DFT-r2SCAN run on Ba3Ir(CN)3 (P6_3/m), (0001) surface plane, terminated by Ba3Ir(CN)3 over Ba3Ir(CN)3 finished: calculated gap at face = 0.31 eV
r2SCAN+U run on Ba4Y2Fe2O11 (Pmc2_1), (110) surface plane, terminated by O over 2 O finished: calculated gap at face = 0.66 eV
r2SCAN+rVV10 run on C24H18CuN2O8 (P-1), (100) surface plane, terminated by H (out of C2H2) over O, C, 2 H (out of CH2), half a plane of C, C (out of CH2), O, C2H (out of C2H2) and C2O finished: calculated gap at face = 1.00 eV
r2SCAN+rVV10 run on Al2Te2Se (Imm2), (110) surface, ending in Te over Al finished: calculated gap at face = 2.12 eV
r2SCAN+rVV10 run on C2H7N4NaO2 (Pnma), (110) surface plane, terminated by H (out of H4N4) over H (out of NaCHO2), C (out of CHN2), half a plane of H, HN2 (out of CHN2), NaCO2 (out of NaCHO2), H, H3N4 (out of H4N4) and H finished: calculated gap at face = 5.13 eV
DFT-r2SCAN run on ZrSnGe2O7 (C2), (100) surface plane, terminated by O over half a plane of O, Ge, half a plane of O and ZrSnO finished: calculated gap at face = 2.68 eV
DFT-r2SCAN run on Ba2MgC6O6N6 (R-3), (01-12) surface, ending in O (out of CO) over Ba, C (out of CO) and N finished: calculated gap at face = 4.16 eV
r2SCAN+rVV10 run on AgP15 (P-1), (1-10) surface, ending in AgP3 over 2 P finished: calculated gap at face = 1.16 eV
DFT-r2SCAN run on rock-salt CaS (Fm-3m), (210) surface plane, terminated by half a plane of CaS over CaS finished: calculated gap at face = 2.63 eV
r2SCAN+U run on FeVMoO7 (P-1), (100) surface plane, terminated by O over O and Fe finished: calculated gap at face = 2.61 eV
DFT-r2SCAN run on AgAuF5 (P-1), (011) surface, ending in F over F and AgAuF finished: calculated gap at face = 0.37 eV
r2SCAN+rVV10 run on RbBa4Sb3O (I4/mcm), (112) surface plane, terminated by half a plane of Rb2O2 over Ba finished: calculated gap at face = 0.97 eV